{"compound": "hydroxylated (0001) surface of wurtzite ZnO with 5.6 bridging OH groups per nm²", "system": "band of the bend of OH bonded to three Zn (the higher in wavenumber of 2 such; 4 modes per cell) at the reacting site before the step O-H* + MoO2Cl2 → O-MoO2Cl* + HCl, simulation cell of 1.1 nm²", "method": "rev-vdW-DF2", "remark": "not checked against measurements; the slab has an unscreened polarization field", "IR band intensity per simulation cell (electric field along the surface normal) [km/mol]": 2.5}
{"compound": "gaseous MoO2(Me-amd)2", "system": "name: bis(N,N'-dimethylacetamidinato)dioxomolybdenum", "method": "ωB97M-V//ωB97X-D3(BJ)", "N 2p character of the vertically ionized orbital [%]": 82, "H 1s character of the vertically ionized orbital [%]": 10, "rms radius of the hole orbital for vertical ionization [Å]": 1.9}
{"compound": "a-SiO2 with a surface fluorine concentration of 4.1 at./nm²", "system": "etch step (*O)SiF3 + HF(g) + HF(g) → *OH + HF(g) + SiF4(g) (HF breaking the last Si-O back bond, with a second HF as the proton's relay; once the site has reacted with 1 HF), at the silicon atom originally bound to fluorine at 1.56, 1.57 and 1.57 Å and to oxygen at 1.61 Å, with the 1.61 Å bond being cleaved, 1.45 nm² slab model", "method": "r2SCAN+rVV10", "remark": "one patch of a glass that a learned potential made; one site of one small amorphous model; the surface is metastable, as it has a lower form", "length of the newly formed O–H bond in the product [Å]": 0.96}
{"compound": "aqueous reaction in which water, with help from H3PO4, splits the Si-N bond of SiH(NH2)2-NHSiH3 (a molecular model of polysilazane or H-rich nitride)", "system": "3 additional explicit H₂O, etchant at 1 mol L⁻¹, alternative pathway (associative) rather than the lowest found", "method": "ωB97M-V/SMD//B3LYP-D4", "remark": "this method missed its lab check; rough, as a constrained structure stands in for a saddle; ωB97M-V's Si-N barriers are far below those from measured etch rates", "free energy of activation ΔG_act (25 °C, max. rise from reactants or any prior minimum) [kJ/mol]": 44.4}
{"compound": "periodic (110) heterostructure of rutile-structured TiO2 and SnO2", "system": "alternating 1 and 1 cation layers, stress-free, space group Pm, axes of the ideal rutile cell with a ≤ b", "method": "PBEsol on r2SCAN+rVV10 geometries", "remark": "not checked against measurements", "average Born effective charge of O along the a axis [e]": -2.38, "bb component of the Born effective charge tensor averaged over O sites [e]": -2.38, "avg. O Born effective charge (BEC, cc component) [e]": -2.89}
{"compound": "gas-phase reaction WEt6 + NH3 → WEt5(NH2) + C2H6", "method": "r2SCAN-D4//PBE0-D3(BJ)", "remark": "not checked against measurements", "reaction enthalpy ΔHr at T = 298 K [kJ/mol]": -106.0}
{"compound": "wurtzite CdS", "space_group": "P63mc", "system": "interstitial F", "method": "DD-RSH-CAM", "remark": "a lower state may be missing; this method missed its lab check", "highest stable charge state [e]": 1, "minimum stable charge q_min [e]": -1}
{"compound": "α-Al2O3", "space_group": "R-3c", "system": "interstitial O, charge +1, spin 1/2, about C1 symmetry, nucleus: O with 4 Al at 1.87 to 1.99 Å, 2.34 Å from the atom with the most spin", "method": "r2SCAN on HSE06 geometries", "¹⁷O quadrupole coupling constant [MHz]": 1.83, "Voronoi spin population of the atom [electrons]": 0.044}
{"compound": "initially clean (10-10) surface of AlN after 6.5 N per nm² have each been replaced by 3 F", "system": "removal of one surface atom as AlF3(g), cell area 0.93 nm²", "method": "rev-vdW-DF2//r2SCAN+rVV10", "remark": "not checked against measurements; a rebuilt layer, which a real surface needn't reach; an upper bound", "lowest removal energy found among the sites, with any ligands supplied by the surface [eV]": 2.80}
{"compound": "wurtzite GaN", "space_group": "P63mc", "system": "Si on N's site, charge 0, Cs but nearly C3v symmetry, local vibrational mode: the highest of 3, mainly a stretch of Ga-Si, in a phonon gap", "method": "HSE06 at r2SCAN's lattice", "remark": "its lab check passed, but had no case like this", "ω_harm [cm-1]": 509}
{"compound": "amorphous oxide of In and Ga in the atomic ratio 3:1", "system": "O atom (bonded to 4 In; 2.63 Å from the defect) at interstitial H (charge -1; as a hydroxyl; nearest metals In at 2.5 Å, In at 2.7 Å, In at 2.7 Å, In at 2.7 Å and In at 2.8 Å)", "method": "DFT-r2SCAN", "remark": "such values missed their lab check; a learned potential made the glass; it may ionize in a larger cell; metals trap two of the electrons, and in HSE06 such forms are almost never as stable as charge +1", "¹⁷O quadrupolar coupling constant C_Q [MHz]": 3.04, "EFG asymmetry parameter η": 0.56}
{"compound": "amorphous TiO2 with 4.1 OH/nm²", "system": "MoO2Cl2 adsorbed on a full inhibitor layer of 3-hexyne (bound by hexyne + H* → C6H11*; 2.7 per nm²), less one molecule per cell,, A = 1.46 nm², P = 10 Pa", "method": "transition-state theory on optB88-vdW//r2SCAN+rVV10", "remark": "not checked against measurements; one patch of a glass that a learned potential made; with estimated vibrations", "common logarithm of the fraction of sites occupied by the intact molecule at equilibrium at 400 °C, disregarding reactions": -6.1}